Calculated properties

- CaPbS2 (R-3m): PET-OMAD-S (machine-learned potential) volume 24.2 Å³/atom